## tricarbonyl(1,3-cyclohexadiene)ruthenium adsorbed on W(110), with half a layer of O in threefold hollows (2×1), coverage 0.88 per nm², intact
rev-vdW-DF2 results
remark: a bond of the surface opens
shortest bond from adsorbate C to surface W: 2.11 angstrom